[HSE06] PtPb3P2 [No. 1]: theoretical bandgap = 0.00 eV
[GW (G₀W₀@PBE)] cubic perovskite KPbBr3 [Pm-3m]: theoretical bandgap = 2.48 eV
[rev-vdW-DF2] NbPI [No. 187], at a pressure of 1 GPa: theoretical bandgap = 0.00 eV
[WC] NbMo2 [No. 164], (0001)-plane biaxial strain: +2.4%: theoretical bandgap = 0.00 eV
[HSE06@PBE] GeSi2O6 [No. 5], uniaxial strain ∥ [010]: +1.5%, transverse dimensions constant: theoretical bandgap = 6.47 eV
[PBE] Ag6InSn [No. 123], (001)-plane biaxial strain: +1.5%: theoretical bandgap = 0.00 eV
[HSE06@PBE] CsKHCl [No. 99], +1.2% [001] uniaxial strain: theoretical bandgap = 3.95 eV
[GW (G₀W₀@PBE)] MgTiO3 [No. 99]: theoretical bandgap = 4.56 eV; vs lab value: MgTiO3 (geikielite, R-3): band gap 3.7 eV
[r2SCAN] HfV3Si4 [No. 25], (100)-plane biaxial strain: +2%: theoretical bandgap = 0.00 eV
[r2SCAN] Mn2AuAl [Pmmm], -0.75% biaxial strain in the (001) plane: theoretical bandgap = 0.00 eV
[PBE] ordered Hf0.75Ti0.25C [No. 65]: theoretical bandgap = 0.00 eV
[WC] ZrWSi4 [No. 12], at the lattice parameters of NbWSi4: theoretical bandgap = 0.00 eV